DFT results

With PET-OMAD-S (machine-learned potential), we obtain for a cadmium substitutional on gallium (CdGa) in Y₂GaSnGe (yttrium gallium tin germanide) (space group P2₁/m) (1/6 substitution) a substitution energy of 0.8 eV.
With PBEsol, we obtain for Nb₂CuAl₃ intermetallic (space group P6₃/mmc) a density of states within about 0.4 eV of the Fermi level of 0.368 states/eV per atom.
Calculations on Lu2Sc2Cu4O4Se3S (space group I4mm) with r2SCAN yield a density of 7.074 g/cm³, a mean distance to the nearest neighbour of 2.270 Å, a lattice constant a of 5.287 Å, a lattice constant c of 17.25 Å, a mean distance from Se to its 4 nearest neighbours of 2.515 Å and a mean distance from S to its 4 nearest neighbours of 2.357 Å.
With TM, we obtain for a neutral calcium interstitial (Caᵢ) in Ca₈PdAu₅ intermetallic (space group I4̄) (calculated in a cell of 28 atoms) a density of states within about 0.4 eV of the Fermi level of 0.570 states/eV per atom.
Calculations on an iron substitutional on platinum (FePt) (13-fold site) in Mg₅Pt₆Al intermetallic (space group Immm) (1/12 substitution) with rev-vdW-DF2 yield a density of states within about 0.4 eV of the Fermi level of 0.332 states/eV per atom, a spin polarisation near the Fermi level of -26.89 %, a net spin moment of the cell of 2.045 μB and a largest spin moment on one atom of 2.327 μB.
With PBEsol, we obtain for a gallium substitutional on palladium (GaPd) in PdSe₂ (palladium diselenide) (space group Pa3̄) (1/8 substitution) a substitution energy of 0.3 eV.
Calculations on the (010) surface of Ca2Pd2Bi (space group C2/c) (11.3 Å film) with HSE06 (remark: doubtful: it includes the strain energy of another functional's geometry) yield a surface energy of 0.7 J/m2.
With HLE16, we obtain for HgMg₂CdTe₄ (mercury magnesium cadmium telluride) (space group Cm) a mean electron effective mass of 0.15 m_e.
Calculations on a neutral oxygen vacancy (VO) (next to 3 Bi and 1 Pb) in BiPbO₂F (space group P2₁/m) (calculated in a cell of 30 atoms) with M05-2X yield a computed widest gap near the Fermi level of 3.653 eV and a computed gap between filled and empty levels of 3.653 eV.
With PBEsol, we obtain for a copper substitutional on magnesium (CuMg) in BaCaMg intermetallic (space group I4mm) (1/9 substitution) a density of states within about 0.4 eV of the Fermi level of 1.075 states/eV per atom.
With rev-vdW-DF2, we obtain for ordered GaSe₀.₃₇₅S₀.₆₂₅ (space group Cm) a mean electron effective mass of 0.16 m_e.
Calculations on an arsenic substitutional on silicon (AsSi) in Sc₂SiS (space group Cmcm) (1/8 substitution) with PBEsol yield a density of states within about 0.4 eV of the Fermi level of 0.500 states/eV per atom.
With PET-OMat-S (machine-learned potential), we obtain for GaCoMo₄Se₅S₃ (space group Cm) a transverse speed of sound in a polycrystal of 2.440 km/s and an elastic Debye temperature of 304.1 K.
Calculations on an yttrium substitutional on titanium (YTi) in α-AuTi (1/16 substitution) with MS1 (remark: doubtful: it includes the strain energy of another functional's geometry) yield a substitution energy of 0.8 eV.
Calculations on Mn₂Li₄Br₇Cl (space group P1) (dopants on nearby sites) with PBEsol+DMFT yield a largest lasting moment of a d shell in the paramagnet of 4.873 μB and a largest instantaneous moment of a d shell of 4.885 μB.
With r2SCAN, we obtain for the (112̄0) surface of SrPdF₆ (strontium palladium fluoride) (space group R3̄m) (slab thickness = 14.5 Å) an electron affinity of 6.7 eV.
With rMS-RPBEl, we obtain for Mn2B (space group I4/mcm) a density of states within about 0.4 eV of the Fermi level of 0.943 states/eV per atom.
With r2SCAN, we obtain for CdTlSbCl₆ (space group P312) a hole mass (harmonic mean over directions) of 1.744 m_e.
Calculations on Al substituting for Ti in C15 TiCo2 (space group Fd-3m) (1 in 8) with r2SCAN yield a substitution energy of 0.1 eV.
With PBEsol, we obtain for a nitrogen substitutional on oxygen (NO) (site 3 of 4) in TiSi₃O₈ (space group P3) (1/24 substitution) a net spin moment of the cell of 1 μB and a largest spin moment on one atom of 0.549 μB.
Calculations on the (110) surface of AuZn2Ga (space group P4/mmm) (12.3 Å film) with r2SCAN yield a density of states within about 0.2 eV of the Fermi level of 0.247 states/eV per atom.
With PBEsol+D3(BJ), we obtain for neutral antisite zinc on the magnesium sublattice (ZnMg) (site 2 of 2) in ordered Mg₀.₅Zn₀.₅O (space group Cmmm) (24-atom supercell, elemental reference states) a formation energy of 2.9 eV.
Calculations on the (11-20) surface of Zr2S (space group P-3m1) (3.5 Å film) with r²SCAN+SOC yield a surface energy of 1.7 J/m2.
Calculations on the (110) surface of ZrV₄Ru₅ intermetallic (space group P4/mmm) (slab thickness = 8.4 Å) with optB88-vdW yield a work function of 4.3 eV.
With HISS, we obtain for the AgYSrSTe₂ (010) surface (space group Cmcm) (slab thickness = 21.4 Å) a computed smallest direct gap of 1.997 eV.
Calculations on Pd₅AuInSb (palladium gold indium antimonide) (space group Amm2) with MS1 yield a density of states within about 0.4 eV of the Fermi level of 0.405 states/eV per atom and an energy of mixing from Pd6InSb and Au6InSb in the P-6m2 structure of -23.35 meV/atom.
Calculations on a neutral magnesium vacancy (Vac_{Mg}) in Mg₂VRh₅B₂ (magnesium vanadium rhodium boride) (space group P4/mbm) (calculated in a cell of 40 atoms) with PBEsol+DMFT yield a largest lasting moment of a d shell in the paramagnet of 0.387 μB and a largest instantaneous moment of a d shell of 1.831 μB.
With PET-OMat-S+D3(BJ) (machine-learned potential), we obtain for TiGeTe6 (space group C2/m) a bulk modulus of 28 GPa.
With PBEsol, we obtain for a neutral nitrogen interstitial defect (Nᵢ) in Co₂Pt₅Ni₅ intermetallic (space group C2/m) (calculated in a cell of 36 atoms) a density of states within about 0.4 eV of the Fermi level of 1.318 states/eV per atom, a spin polarisation near the Fermi level of -36.63 % and a largest spin moment on one atom of 1.912 μB.
With LDA, we obtain for a tellurium substitutional on iodine (TeI) in Sr₂RbO₆I (space group R3̄) (1/4 substitution) (remark: doubtful: it includes the strain energy of another functional's geometry) a substitution energy of -0.5 eV.
With vdW-DF2, we obtain for Ba4SnS5 (space group I4/m) a volume of 34 Å³/atom.
Calculations on the HgCd₃SeTe₃ (010) surface (space group Cm) (slab thickness = 11.3 Å) with HSE06 yield a surface energy of 0.2 J/m2.